crystal; space group; method; result
Fe-Ni-Rh compound Fe3Ni12Rh; P4/mmm, no. 123; r2SCAN + SOC; "local orbital moment on Rh for spin quantisation along the c axis 0.081 μ_B; m_orb(Rh) for M ∥ a 0.095 μ_B"
HfZr3Co2; Fmm2; r2SCAN + SOC; Co orbital magnetic moment (spin quantization axis along b) 0.037 μ_B
Co-Ir compound CoIr; R-3m, no. 166; r2SCAN + SOC; "local orbital moment on Ir for spin quantisation along the c axis 0.015 μ_B; m_orb(Co) for M ∥ a 0.074 μ_B; m_orb(Ir) for M ∥ a 0.066 μ_B"
MnSbS2; R-3m, no. 166; r2SCAN + SOC; "local orbital moment on Mn for spin quantisation along the c axis 0.003 μ_B; m_orb(Mn) for M ∥ a 0.004 μ_B"
molybdenum chromium silicide Mo2CrSi; Ama2, no. 40; r2SCAN + SOC; "local orbital moment on Cr for spin quantisation along the c axis -0.002 μ_B; Cr orbital magnetic moment (spin quantization axis along b) 0.002 μ_B"
manganese nickel silicide MnNi12Si3; P4/mmm, no. 123; r2SCAN + SOC; "local orbital moment on Mn for spin quantisation along the c axis 0.012 μ_B; m_orb(Mn) for M ∥ a 0.014 μ_B"
Ti2FeNi; P4/mmm; r2SCAN + SOC; "local orbital moment on Fe for spin quantisation along the c axis 0.026 μ_B; m_orb(Fe) for M ∥ a 0.027 μ_B"
rubidium iron sulfide RbFeS2; C2/c, no. 15; r2SCAN + SOC; "Fe orbital magnetic moment (spin quantization axis along b) 0.032 μ_B; m_L(Fe) with the spin axis along [1 0 0.64] 0.032 μ_B"
Rh-Pt-Sn compound RhPt6Sn; P4/mmm, no. 123; r2SCAN + SOC; "local orbital moment on Rh for spin quantisation along the c axis 0.022 μ_B; m_orb(Rh) for M ∥ a 0.062 μ_B"
V-Cr-Al compound VCr3Al; Cm, no. 8; r2SCAN + SOC; m_L(V) with the spin axis along [0.11 0 1] -0.021 μ_B
GaCr3VTe8; R3m; r2SCAN + SOC; "local orbital moment on Cr for spin quantisation along the c axis 0.018 μ_B; m_orb(Cr) for M ∥ a 0.017 μ_B"
Nb-Fe-Ir compound Nb2FeIr5; Amm2, no. 38; r2SCAN + SOC; local orbital moment on Fe for spin quantisation along the c axis 0.089 μ_B
Fr2MnCl4; I4/mmm; r2SCAN + SOC; "local orbital moment on Mn for spin quantisation along the c axis 0.005 μ_B; orbital moment μ_L of Mn with magnetisation parallel to [110] 0.005 μ_B"
cesium lead manganese bromide Cs2PbMnBr6; P-3m1, no. 164; r2SCAN + SOC; "local orbital moment on Mn for spin quantisation along the c axis 0.014 μ_B; orbital moment μ_L of Mn with magnetisation parallel to [110] 0.014 μ_B"
Mn-Zn-Al compound Mn2ZnAl; P4/mmm, no. 123; r2SCAN + SOC; "local orbital moment on Mn for spin quantisation along the c axis 0.011 μ_B; m_orb(Mn) for M ∥ a 0.009 μ_B"
scandium iron silicide Sc2FeSi2; Immm, no. 71; r2SCAN + SOC; "m_L(Sc) with the spin axis along [0 1 −0.68] -0.008 μ_B; m_L(Fe) with the spin axis along [0 1 −0.68] 0.049 μ_B; m_L(Sc) with the spin axis along [0 1 0.55] -0.003 μ_B; m_L(Fe) with the spin axis along [0 1 0.55] 0.050 μ_B"
Mg-Co-In compound MgCoIn4; Pmma, no. 51; r2SCAN + SOC; "m_orb(Co) for M ∥ a 0.035 μ_B; local orbital moment on Co for spin quantisation along the c axis 0.031 μ_B"
V-Cr-Ru compound V3Cr2Ru3; Immm, no. 71; r2SCAN + SOC; "Cr orbital magnetic moment (spin quantization axis along b) 0.003 μ_B; m_orb(Cr) for M ∥ a -0.001 μ_B"
sodium manganese chromium selenide Na4MnCr3Se8; R-3m, no. 166; r2SCAN + SOC; "local orbital moment on Mn for spin quantisation along the c axis 0.019 μ_B; local orbital moment on Cr for spin quantisation along the c axis 0.002 μ_B; m_orb(Mn) for M ∥ a 0.016 μ_B; m_orb(Cr) for M ∥ a -0.001 μ_B"
Sc-Fe-Ag compound Sc4FeAg3; P4/mmm, no. 123; r2SCAN + SOC; "local orbital moment on Fe for spin quantisation along the c axis 0.056 μ_B; m_orb(Fe) for M ∥ a 0.061 μ_B"
lanthanum vanadium nickel phosphide LaVNiP2; I-4m2, no. 119; r2SCAN + SOC; "local orbital moment on La for spin quantisation along the c axis -0.026 μ_B; m_orb(La) for M ∥ a -0.014 μ_B"
Mn-Ir-Pt compound MnIr2Pt; P4/mmm, no. 123; r2SCAN + SOC; "local orbital moment on Mn for spin quantisation along the c axis 0.051 μ_B; m_orb(Mn) for M ∥ a 0.075 μ_B"
iron iridium aluminum silicide Fe4Ir2AlSi; P-4m2, no. 115; r2SCAN + SOC; "local orbital moment on Ir for spin quantisation along the c axis 0.025 μ_B; local orbital moment on Si for spin quantisation along the c axis -0.002 μ_B; m_orb(Ir) for M ∥ a 0.027 μ_B; m_orb(Si) for M ∥ a -0.003 μ_B"
YWFe11; Imm2; r2SCAN + SOC; "local orbital moment on Y for spin quantisation along the c axis 0.006 μ_B; local orbital moment on W for spin quantisation along the c axis 0.059 μ_B; Y orbital magnetic moment (spin quantization axis along b) -0.010 μ_B; W orbital magnetic moment (spin quantization axis along b) 0.061 μ_B"
Hf-Ti-In compound Hf2TiIn3; Cmmm, no. 65; r2SCAN + SOC; "m_orb(Hf) for M ∥ a -0.014 μ_B; m_orb(Ti) for M ∥ a -0.067 μ_B; Hf orbital magnetic moment (spin quantization axis along b) -0.016 μ_B"
Hf-Mn-Au compound HfMnAu4; P4/mmm, no. 123; r2SCAN + SOC; "local orbital moment on Mn for spin quantisation along the c axis 0.008 μ_B; m_orb(Hf) for M ∥ a -0.017 μ_B; m_orb(Mn) for M ∥ a 0.006 μ_B"
MnPd9Al2; P4/mmm; r2SCAN + SOC; "local orbital moment on Mn for spin quantisation along the c axis 0.013 μ_B; m_orb(Mn) for M ∥ a 0.014 μ_B"
magnesium gallium chromium sulfide Mg2Ga3CrS8; R-3m, no. 166; r2SCAN + SOC; "local orbital moment on Cr for spin quantisation along the c axis -0.017 μ_B; m_orb(Cr) for M ∥ a -0.016 μ_B"
NbCoRhCu; F-43m; r2SCAN + SOC; "local orbital moment on Rh for spin quantisation along the c axis 0.021 μ_B; m_orb(Rh) for M ∥ a 0.017 μ_B"
ScZr2Co3; P-3m1; r2SCAN + SOC; "local orbital moment on Sc for spin quantisation along the c axis -0.013 μ_B; m_orb(Sc) for M ∥ a -0.012 μ_B"
Sc-Ti-Nb compound ScTiNb; P4/nmm, no. 129; r2SCAN + SOC; "local orbital moment on Ti for spin quantisation along the c axis -0.026 μ_B; orbital moment μ_L of Ti with magnetisation parallel to [1 −1 0] -0.023 μ_B"
Hf-Ti-Bi compound HfTi2Bi; P4/mmm, no. 123; r2SCAN + SOC; "local orbital moment on Ti for spin quantisation along the c axis -0.027 μ_B; m_orb(Ti) for M ∥ a -0.039 μ_B"